First-principles data

crystal & space group & case & functional & remark & result \\
\hline
α-cristobalite SiO$_2$(101) with a single-silanol density of 4.9 nm⁻² & - & band of the Si-O stretch of OH bonded to Si (mixed with the motion of the slab's own bonds; bend of OH bonded to Si; the higher in wavenumber of 2 such; 8 modes per cell) at the reacting site before the step O-MoOCl3* + H → O-MoOCl2* + HCl (earlier: MoOCl4 binds at O-H and loses Cl as HCl), 1.6 nm² cell & r2SCAN+rVV10 & - & avg. bond length (stretching bonds) 1.624 angstrom; Cartesian IFC between the bonded atoms in the bond direction 27.2 eV/Å²; portion of the band attributable to the stated motion 52 % \\
monoclinic HfO2 & P21/c & Sn on Hf's site next to interstitial Li, net spin 1 μB at charge 0 and 0 μB at charge -1, in a metastable form at charge 0 & HSE06 hybrid DFT & one charge is never the lowest (negative U) & (-/0) charge transition level above the VBM 4.02 eV; (-/0) charge transition level below the CBM 1.70 eV \\